{"compound": "Ru(0001) with its terrace covered by 4.0 Cl per nm²", "system": "etch step *RuCl3 + *Cl → RuCl4(g) (the Ru is an adatom, and takes Cl from the terrace), 1.01 nm² cell", "method": "RPBE//r2SCAN+rVV10", "remark": "not checked against measurements; a lower path may exist; a structure isn't fully relaxed; the open-shell product is less sure; the saddle may be that of another motion", "overall barrier (largest rise from any state to a later one, desorption included) [eV]": 3.47}
{"compound": "gaseous SnH3Br", "method": "PBE0-D3(BJ)", "Sn-H distance (centre to ligand) [Å]": 1.702, "Sn-Br distance (centre to ligand) [Å]": 2.482, "intrinsic atomic orbital charge on the central Sn [e]": 0.74, "Bader charge on the central Sn [e]": 1.50}
{"compound": "Mn-doped 2H-WS2 monolayer (free-standing) with Mn replacing W and a neighbouring adsorbed H atom", "method": "rev-vdW-DF2", "remark": "such values missed their lab check", "transition level above valence band (0/-1) [eV]": 1.50, "transition level below conduction band (0/-1) [eV]": 0.36, "transition level relative to the vacuum level (0/-1) [eV]": -4.43, "transition level above valence band (-1/-2) [eV]": 2.84, "transition level below conduction band (-1/-2) [eV]": -0.98, "transition level relative to the vacuum level (-1/-2) [eV]": -3.09}
{"compound": "4H-carborundum", "system": "Mo in an interstitial position (Mo_i), net spin 2 μB at charge +2 and 1 μB at charge +1", "method": "DFT (r2SCAN)", "remark": "the spin is unsure; this method missed its lab check", "transition level above valence band (+2/+1) [eV]": 0.52, "transition level below conduction band (+2/+1) [eV]": 2.08}
{"compound": "RuAl (ruthenium monoaluminide)", "space_group": "Pm-3m", "system": "P in an interstitial position (P_i), under 1 bar of P2, if no compound forms", "method": "DFT (r2SCAN)", "remark": "not checked against measurements", "log10 of the solubility in P atoms per host atom (100 °C)": -30.3, "log10 of the solubility in P atoms per host atom (400 °C)": -19.0, "log10 of the solubility in P atoms per host atom (800 °C)": -13.8}
{"compound": "single O atom on freestanding graphene with one C monovacancy", "system": "where it lands", "method": "r2SCAN+rVV10", "distance from the sheet's mid-plane [Å]": 0.20, "Bader charge of O [e]": -1.07, "magnetic moment in the PAW sphere of O [μB]": 0.00, "shortest distance from the guest O to the sheet's C [Å]": 1.49, "largest displacement of an atom of the sheet [Å]": 0.26, "net spin moment [μB]": 0.00}
{"compound": "GaN in the flat-layer P6_3/mmc-type hexagonal structure (planarity imposed), with Zn on 4.17% and Ta on 2.08% of cation sites", "system": "stress-free, one quasi-random Ga45Zn2TaN48 cell", "method": "r2SCAN+rVV10", "effective coordination number of N": 3.5, "mean bond length of N [Å]": 1.939}
{"compound": "amorphous InGaZnO4 surface with OH at an areal density of 6.9 nm⁻²", "system": "surface O atom (bonded to Ga and In, and to In of the adsorbate; 0.5 Å below the adsorbate-free surface's top heavy atom) beside the adsorbed product of the step O-In(acac)2* + H2O → O-In(OH)(acac)* + Hacac (earlier: In(acac)3 binds at O-H and loses acac as Hacac), coverage 0.86 per nm²", "method": "HSE06 ΔSCF on r2SCAN+rVV10 geometries", "remark": "its lab check passed, but had no case like this; one small patch, and a learned potential made the glass; the surface is metastable, as it has a lower form; the product may have lower forms", "core-level O 1s binding energy (from the vacuum level of the adsorbate-free surface, calibrated to one measured line) [eV]": 534.82, "core-level O 1s binding-energy shift (relative to the substrate's own line) [eV]": 0.29}
{"compound": "lithium interstitial in amorphous Na2Si2O5", "system": "charge +1, mean over cells", "method": "DD-PBE0 on r2SCAN geometries", "remark": "not checked against measurements; a learned potential made the glass", "barrier to migrate 10 Å from its lowest site [eV]": 1.27}
{"compound": "decomposition of chemisorbed or physisorbed CH3NC to surface-bound CH2NC and H on Al/Rh-terminated RhAl(110)", "method": "rev-vdW-DF2", "remark": "the barrier may be too low, as DFT didn't follow the whole path", "C-H distance in the transition state (breaking bond) [Å]": 2.21, "magnitude of the transition state's imaginary frequency (rigid slab) [cm-1]": 99, "net Bader charge on the adsorbate in the transition state [e]": -0.39, "zero-point correction to the forward barrier [eV]": -0.21}
{"compound": "gas-phase reaction Zr(CF3)Cl3 → ZrCl3 + CF3", "method": "a collision-limit estimate on ωB97M-V//PBE0-D3(BJ)", "remark": "not checked against measurements", "log10 of an upper bound on the high-pressure rate constant in s⁻¹ (200 °C)": -11.2, "log10 of an upper bound on the high-pressure rate constant in s⁻¹ (300 °C)": -6.0, "log10 of an upper bound on the high-pressure rate constant in s⁻¹ (400 °C)": -2.3}
{"compound": "isolated Rh adatom on O-covered W(110) (0.5 ML O in threefold hollows, 2×1 structure)", "method": "rev-vdW-DF2", "remark": "the same calculation in r2SCAN+rVV10 missed its lab check on barriers; the adatom is metastable, as it's lower once it enters or rearranges the surface", "hopping diffusion barrier in the easiest direction [eV]": 0.941, "hopping diffusion barrier in the second easiest direction [eV]": 1.589}
{"compound": "amorphous InGaO_x (In/Ga = 1/2)", "system": "O atom (bonded to 2 In and 2 Ga; 2.55 Å from the defect) at an O vacancy holding one H (charge -1; as H on metal; the missing O was bonded to 2 In and 1 Ga; nearest metals Ga at 1.5 Å, In at 2.0 Å, In at 2.4 Å, Ga at 3.0 Å and Ga at 3.4 Å)", "method": "LAK on r2SCAN geometries", "remark": "such values missed their lab check; a learned potential made the glass; metals trap two of the electrons, and in HSE06 such forms are almost never as stable as charge +1", "quadrupole coupling C_Q of ¹⁷O [MHz]": -2.38}
{"compound": "amorphous hydrogenated silicon with 10 at.% hydrogen content (simulated as H12Si108)", "system": "reaction Si-H + H2 → Si-H + H2 of one molecule with one Si-H bond, mean over 3 typical bonds", "method": "r2SCAN on r2SCAN+rVV10 geometries", "remark": "the same calculation in r2SCAN+rVV10 missed its lab check on reaction energies; a learned potential made the glass; some cells of the glass have a lower form; an exchange, so it measures only a rearrangement of the glass", "reaction energy (from the free gas and the empty glass, with the by-product removed to the gas, negative if favourable) [eV]": 0.00}
{"compound": "monoclinic hafnium(IV) oxide", "system": "Ta in an interstitial position (Ta_i), charge -2, spin 1/2, about C1 symmetry, nucleus: Hf with 7 O at 2.09 to 2.26 Å, 2.86 Å from the atom with the most spin", "method": "DD-PBE0 on HSE06 geometries", "remark": "this charge is never the stable one", "net spin on the atom (in its Voronoi cell) [electrons]": 0.070}
{"compound": "H2SO4-assisted Si-O hydrolysis step in aqueous etching of SiO2 (modeled by the Si(OH)2F-OSiH3 cluster)", "system": "3 further explicit waters, etchant at 1 mol/L, its parts already together, associative path", "method": "ωB97M-V/SMD//B3LYP-D4", "remark": "this method missed its lab check", "electronic energy of the third intermediate relative to the separated reactants (adduct) [kJ/mol]": -13.0, "electronic energy of the fourth transition state relative to the separated reactants (Si-O breaks) [kJ/mol]": -8.0, "electronic energy of the product complex relative to the separated reactants [kJ/mol]": -33.8}